Within r²SCAN on r²SCAN+rVV10 geometries, a vacuum-separated ZrO2 (001) slab containing 6 cation layers and constructed from the monoclinic structure (space group P21/c) (2×1 cell, bare, 1 Zn on Zr sites and 1 O vacancy per 54 Å² cell, dopants in the outermost cation layer) (remark: not checked against measurements) is found to have a solution energy (taking up wurtzite ZnO and giving off monoclinic ZrO2) of -0.103 eV per Zn and a change on doping in the vacuum-level step (face near the dopants minus far face) of -0.57 eV.